DFT results

At the r²SCAN level, MgGeAs2 (I-42d) shows a magnetic moment per atom of 0.00 Bohr magnetons per atom.
At the r²SCAN level, BeSeO4 (I-4) shows a magnetic moment per atom of 0.00 Bohr magnetons per atom.
According to r2SCAN+rVV10, Ag3PSe4 (P21212) has a magnetic moment per atom of 0.00 Bohr magnetons per atom.
According to r²SCAN, BeSiSb₂ (Pmma) has a magnetic moment per atom of 0.00 Bohr magnetons per atom.
At the r²SCAN level, VZn₂Al (P4/mmm) shows a magnetic moment per atom of 0.00 Bohr magnetons per atom.
At the HSE06+D3 level, chalcopyrite ZnSnAs2 (I-42d) shows a magnetic moment per atom of 0.00 Bohr magnetons per atom.
At the r2SCAN+rVV10 level, TaAu₂ (Cmcm) shows a magnetic moment per atom of 0.00 Bohr magnetons per atom.
According to HSEsol, SrCaYInTe₄ (P2/m) has a magnetic moment per atom of 0.00 Bohr magnetons per atom.
At the r2SCAN+rVV10 level, Cu₂SiTe₃ (Cmc2₁) shows a magnetic moment per atom of 0.00 Bohr magnetons per atom.
At the PBE0 level, HfO₂ (hafnium dioxide) (Pnma) shows a magnetic moment per atom of 0.00 Bohr magnetons per atom.
According to r2SCAN+rVV10, Hf(CN₂)₂ (hafnium carbodiimide) (C2/c) has a magnetic moment per atom of 0.00 Bohr magnetons per atom.
At the HSE level, witherite (BaCO3) (Pnma) shows a magnetic moment per atom of 0.00 Bohr magnetons per atom.